DFT results

Ru₂CoNiSi₄ (space group Cmmm, no. 65), +1.5% (010) biaxial strain by r2SCAN => unit-cell edge length a 5.815 angstrom, lattice parameter b 7.927 angstrom, c 4.102 angstrom, density 7.590 g/cm³, average nearest-neighbour interatomic distance 2.449 angstrom, shortest Ni–X distance (X in the first shell) 2.458 angstrom
ordered ZnSe₀.₅S₀.₂₅Te₀.₂₅ (space group I-42m, no. 121) by PBEsol+D3(BJ) (remark: doubtful: it includes the strain energy of another functional's geometry) => E_f -0.57 eV/atom